Computed values

According to DFT (r2SCAN), RaCa6O(PO4)4 [R-3m] has an average volume of radium atoms by Bader partitioning of 26.7 Å^3, an average volume of calcium atoms by Bader partitioning of 11.7 Å^3, an average volume of phosphorus atoms by Bader partitioning of 2.8 Å^3 and an average volume of oxygen atoms by Bader partitioning of 15.3 Å^3.
According to r2SCAN+rVV10, Ba2Sr5Sb3O2 [I4/mmm] has an average volume of barium atoms by Bader partitioning of 32.6 Å^3, an average volume of strontium atoms by Bader partitioning of 19.6 Å^3, an average volume of antimony atoms by Bader partitioning of 54.7 Å^3 and an average volume of oxygen atoms by Bader partitioning of 17.3 Å^3.
According to DFT (r2SCAN), Hf3Rh [P4/mmm] has an average volume of hafnium atoms by Bader partitioning of 18.4 Å^3 and an average volume of rhodium atoms by Bader partitioning of 22.2 Å^3.
According to r2SCAN+rVV10, Na3Ba2USe6 [C2/m] has an average volume of sodium atoms by Bader partitioning of 10.4 Å^3, an average volume of barium atoms by Bader partitioning of 27.6 Å^3, an average volume of uranium atoms by Bader partitioning of 19.9 Å^3 and an average volume of selenium atoms by Bader partitioning of 41.1 Å^3.
At the r2SCAN+rVV10 level, Fr2PbBr2Cl2 [I4/mmm] shows an average volume of francium atoms by Bader partitioning of 45.6 Å^3, an average volume of lead atoms by Bader partitioning of 23.0 Å^3, an average volume of bromine atoms by Bader partitioning of 47.3 Å^3 and an average volume of chlorine atoms by Bader partitioning of 32.7 Å^3.
According to DFT (r2SCAN), LaScNi2As2 [P-3m1] has an average volume of lanthanum atoms by Bader partitioning of 21.6 Å^3, an average volume of scandium atoms by Bader partitioning of 10.6 Å^3, an average volume of nickel atoms by Bader partitioning of 15.3 Å^3 and an average volume of arsenic atoms by Bader partitioning of 22.4 Å^3.
At the DFT (r2SCAN) level, CsK2(CO3)2 [C2/m] shows an average volume of cesium atoms by Bader partitioning of 37.6 Å^3, an average volume of potassium atoms by Bader partitioning of 20.0 Å^3, an average volume of carbon atoms by Bader partitioning of 3.2 Å^3 and an average volume of oxygen atoms by Bader partitioning of 17.9 Å^3.
According to r2SCAN+rVV10, C16H13BrN2O5Pd [P-1] has an average volume of nitrogen atoms by Bader partitioning of 11.9 Å^3, an average volume of hydrogen atoms by Bader partitioning of 6.5 Å^3, an average volume of palladium atoms by Bader partitioning of 19.4 Å^3, an average volume of carbon atoms by Bader partitioning of 8.9 Å^3, an average volume of oxygen atoms by Bader partitioning of 14.8 Å^3 and an average volume of bromine atoms by Bader partitioning of 39.1 Å^3.
At the DFT (r2SCAN) level, Ba4CaZr5O15 [P4/mmm] shows an average volume of barium atoms by Bader partitioning of 22.6 Å^3, an average volume of calcium atoms by Bader partitioning of 14.0 Å^3, an average volume of zirconium atoms by Bader partitioning of 9.8 Å^3 and an average volume of oxygen atoms by Bader partitioning of 14.2 Å^3.
At the DFT (r2SCAN) level, HfBe [Cmcm] shows an average volume of hafnium atoms by Bader partitioning of 17.4 Å^3 and an average volume of beryllium atoms by Bader partitioning of 11.0 Å^3.
At the DFT (r2SCAN) level, CsHgAsO4 [P-1] shows an average volume of cesium atoms by Bader partitioning of 37.0 Å^3, an average volume of mercury atoms by Bader partitioning of 21.7 Å^3, an average volume of arsenic atoms by Bader partitioning of 7.9 Å^3 and an average volume of oxygen atoms by Bader partitioning of 17.0 Å^3.
At the r2SCAN+U+rVV10 level, GdMnCl6 [C2] shows an average volume of gadolinium atoms by Bader partitioning of 16.2 Å^3, an average volume of manganese atoms by Bader partitioning of 9.5 Å^3 and an average volume of chlorine atoms by Bader partitioning of 30.7 Å^3.
According to DFT (r2SCAN), Ba(N3)Cl [P21/m] has an average volume of barium atoms by Bader partitioning of 25.2 Å^3, an average volume of nitrogen atoms by Bader partitioning of 14.0 Å^3 and an average volume of chlorine atoms by Bader partitioning of 30.2 Å^3.
According to DFT (r2SCAN), NbMnPd4 [C2/m] has an average volume of niobium atoms by Bader partitioning of 13.4 Å^3, an average volume of manganese atoms by Bader partitioning of 11.3 Å^3 and an average volume of palladium atoms by Bader partitioning of 16.7 Å^3.
According to r2SCAN+U, Co3W(PO4)6 [P1] has an average volume of cobalt atoms by Bader partitioning of 7.2 Å^3, an average volume of tungsten atoms by Bader partitioning of 8.4 Å^3, an average volume of phosphorus atoms by Bader partitioning of 2.8 Å^3 and an average volume of oxygen atoms by Bader partitioning of 15.9 Å^3.
According to DFT (r2SCAN), V4CrAl3 [Pmmm] has an average volume of vanadium atoms by Bader partitioning of 13.5 Å^3, an average volume of chromium atoms by Bader partitioning of 15.8 Å^3 and an average volume of aluminum atoms by Bader partitioning of 15.0 Å^3.
At the DFT (r2SCAN) level, BiAlOsO6 [P312] shows an average volume of bismuth atoms by Bader partitioning of 17.4 Å^3, an average volume of aluminum atoms by Bader partitioning of 3.2 Å^3, an average volume of osmium atoms by Bader partitioning of 10.1 Å^3 and an average volume of oxygen atoms by Bader partitioning of 13.1 Å^3.
At the DFT (r2SCAN) level, PrSbO4 [P2_1/c] shows an average volume of praseodymium atoms by Bader partitioning of 17.8 Å^3, an average volume of antimony atoms by Bader partitioning of 9.0 Å^3 and an average volume of oxygen atoms by Bader partitioning of 14.9 Å^3.
At the DFT (r2SCAN) level, Y4CuPSe2 [P2/m] shows an average volume of yttrium atoms by Bader partitioning of 16.1 Å^3, an average volume of copper atoms by Bader partitioning of 29.6 Å^3, an average volume of phosphorus atoms by Bader partitioning of 31.0 Å^3 and an average volume of selenium atoms by Bader partitioning of 31.7 Å^3.
At the DFT (r2SCAN) level, CaY3Al2 [Pmma] shows an average volume of calcium atoms by Bader partitioning of 16.0 Å^3, an average volume of yttrium atoms by Bader partitioning of 20.5 Å^3 and an average volume of aluminum atoms by Bader partitioning of 42.3 Å^3.
According to DFT (r2SCAN), ScPdIn [P-62m] has an average volume of scandium atoms by Bader partitioning of 11.8 Å^3, an average volume of palladium atoms by Bader partitioning of 24.0 Å^3 and an average volume of indium atoms by Bader partitioning of 22.3 Å^3.
According to r2SCAN+rVV10, C12H9NO4 [P-1] has an average volume of carbon atoms by Bader partitioning of 9.3 Å^3, an average volume of hydrogen atoms by Bader partitioning of 6.1 Å^3, an average volume of oxygen atoms by Bader partitioning of 17.2 Å^3 and an average volume of nitrogen atoms by Bader partitioning of 11.2 Å^3.
According to DFT (r2SCAN), CaPd2B [P6222] has an average volume of calcium atoms by Bader partitioning of 12.8 Å^3, an average volume of palladium atoms by Bader partitioning of 21.2 Å^3 and an average volume of boron atoms by Bader partitioning of 9.7 Å^3.
According to DFT (r2SCAN), HfAu5 [Cmmm] has an average volume of hafnium atoms by Bader partitioning of 12.6 Å^3 and an average volume of gold atoms by Bader partitioning of 19.1 Å^3.